Calculated properties

crystal, space group, functional, result
TlNpTiO₆, P312, r2SCAN, formation energy per atom -2.53 eV per atom
KMnInBr₄, P2₁/m, r2SCAN+U+rVV10, V/N 33.0 Å3/atom
SrPtZn₄, P6̄m2, r2SCAN, DOS at EF 0.51 per eV per atom
LiSc₃Ru₂, P4/mmm, r2SCAN, reflectance at 450 nm 43 %; reflectance at 550 nm 45 %; reflectance at 633 nm 51 %; reflectance at 650 nm 51 %
Sc2Cu2Sb, P4/mbm, r2SCAN, average Sc Bader charge 1.53 e; average Cu Bader charge -1.05 e; average Sb Bader charge -0.96 e
In₃WO₇, P1, r2SCAN+U, average In Bader charge 1.99 e; average W Bader charge 2.92 e; average O Bader charge -1.27 e
Sc2NiGa2, Amm2, r2SCAN, bulk elastic modulus 93 GPa
Na₃Tm₂ScSe₆, C2/m, r2SCAN shifted to the HSE06 gap, refractive index n for 589 nm light polarised normal to (001) 2.40; RI at 589 nm (along b) 2.61; refractive index at 589 nm for light polarized along a 2.61
CaCu₈Sb₄, I4/m, r2SCAN, unscreened Drude plasma energy 3.76 eV; minimum Drude plasma frequency over polarization directions 2.91 eV; lowest-energy plasmon 14.29 eV; solar absorptance of an opaque sample 45 %; luminous transmittance of a 10 nm thick film 24 %; hyperbolic window width 0.00 eV
Mg₂Pd₃Si₂, R3m, r2SCAN, number of 4d electrons per palladium atom in filled states 9.4; mean energy of the filled palladium 4d states measured from the Fermi level -4.06 eV; number of 3p electrons per silicon atom in filled states 3.3; mean energy of the filled silicon 3p states measured from the Fermi level -3.69 eV
LiSr3TaO6, R-3c, r2SCAN, dE_g/dP 5.2 meV/GPa; theoretical bandgap volume deformation potential αV -0.53 eV; theoretical direct-gap volume deformation potential aV -0.53 eV; hydrostatic bulk modulus 102 GPa
BaHf2CuAs4, Cmcm, r2SCAN, ε2 at 3 eV excluding the intraband (Drude) term 11; ε2 at 5 eV excluding the intraband (Drude) term 8.6
ordered ZrGe₀.₅Si₀.₅, P2₁/m, r2SCAN, mean Bader basin volume V_Bader of Zr 15.3 Å³; mean Bader basin volume V_Bader of Ge 21.4 Å³; mean Bader basin volume V_Bader of Si 20.6 Å³
Ag₂ZnPdF₆, P2₁/c, r2SCAN, ratio of bulk modulus to shear modulus 4.02; longitudinal sound velocity 3.81 km/s; transverse acoustic velocity 1.65 km/s; average sound velocity 1.86 km/s; Debye temperature θD 233 K; minimum lattice thermal conductivity 0.70 W/m-K
U2Ta6O19, Cmcm, r2SCAN+U shifted to the HSE06 gap, refractive index at 589 nm for light polarized along a 2.29; RI at 589 nm (along b) 2.19; refractive index along the c axis at 589 nm 2.33
C₁₂H₁₂Br₂CdN₂O₂, P1̄, r2SCAN+rVV10, "in-plane conduction-band effective mass 1.9 m₀; density-of-states mass of conduction electrons 2.6 m₀; effective density of states for electrons at room temperature 1.1e+20 cm⁻³; energy of the next conduction band above the lowest one 1.48 eV; mh 5.6 m₀; in-plane hole effective mass m*h,∥ 4.1 m₀"
Ba3SrBiO6, R-3, r2SCAN shifted to the HSE06 gap, ordinary index no at 589 nm (E ⊥ c) 2.06; refractive index along the c axis at 589 nm 2.13
C₁₂H₉N₂O₅PV, P2₁/m, r2SCAN+rVV10, density-of-states mass of conduction electrons 2.3 m₀; effective density of states for electrons at room temperature 9e+19 cm⁻³; E(next same-spin CB) − E(lowest CB) 0.07 eV; mh 18 m₀; valence band DOS mass 11 m₀; effective valence band density of states (300 K) 8.9e+20 cm⁻³
Y₆CoZn₅, Immm, r2SCAN, average Y Bader charge 1.46 e; average Co Bader charge -1.66 e; average Zn Bader charge -1.42 e
ordered In₀.₄Ga₀.₆, R3̄m, r2SCAN, hyperbolic window width 0.00 eV; average interband contribution to Im(ε) in the 800–2500 nm range 51
Ba2Au3GaSn4, P-4m2, r2SCAN, number of 4p electrons per gallium atom in filled states 2.2; mean energy of the filled gallium 4p states measured from the Fermi level -3.61 eV; number of 5s electrons per tin atom in filled states 1.6; mean energy of the filled tin 5s states measured from the Fermi level -7.31 eV; number of 5p electrons per tin atom in filled states 3.1; mean energy of the filled tin 5p states measured from the Fermi level -2.89 eV
NdYCrN₄, P2₁/m, r2SCAN, formation energy per atom -1.28 eV per atom
Sr₂LaIrO₆, C2/m, r2SCAN, modulus of elasticity in shear 31.6 GPa; Young's modulus E 87.9 GPa; Poisson ratio 0.39; mass per unit volume 6.74 g cm⁻³; hydrostatic bulk modulus 131 GPa; AU 8.8
CaY₂Ni₄Al₂, C2/m, r2SCAN, "L* value 78; redness (a*) 3; CIELAB b* (+ yellow, − blue) -1; C* (CIELAB color) 3"
Sr₈As₅H, I4̄, HSE06, theoretical band-gap energy 1.99 eV
RbYMo₂O₈, P3̄m1, r2SCAN, principal EFG component Vzz at the Mo site 1.24 ×10²¹ V/m²; asymmetry parameter of the electric field gradient at Mo 0.00; absolute value of the nuclear quadrupole coupling constant of molybdenum 0.659 MHz; highest Mo NQR frequency 0.198 MHz
BaAgPoF, P4/nmm, r2SCAN+rVV10, ab-plane hole mass 0.39 m₀
BaMgAgGa₂, Imm2, r2SCAN, ε2 at 3 eV excluding the intraband (Drude) term 12; ε2 at 5 eV excluding the intraband (Drude) term 4.7
InAlTeO₆, P3̄1c, r2SCAN, absolute value of the nuclear quadrupole coupling constant of oxygen 6.55 MHz; highest O NQR frequency 1.75 MHz
Hf₆ZnGa₂, P6̄2m, r2SCAN, average interband contribution to Im(ε) in the 800–2500 nm range 21
Y3RuAl3Si2, P-62m, r2SCAN, mean Bader basin volume V_Bader of Y 15.4 Å³; mean Bader basin volume V_Bader of Ru 33.7 Å³; mean Bader basin volume V_Bader of Al 11.7 Å³; mean Bader basin volume V_Bader of Si 29.9 Å³
Ti₂Ni₂Pt, P4/mbm, r2SCAN, ε2 at 3 eV excluding the intraband (Drude) term 26; ε2 at 5 eV excluding the intraband (Drude) term 8.4